We ran r²SCANh on Al3InN2PAs in P1 and found that its energy of mixing from In4N2PAs and Al4N2PAs in the I-4 structure is -3.569 meV/atom. We ran r²SCAN+D3(BJ)-ATM+SOC on Al2In2N2PAs in P1 and found that its energy of mixing from In4N2PAs and Al4N2PAs in the I-4 structure is -15.62 meV/atom.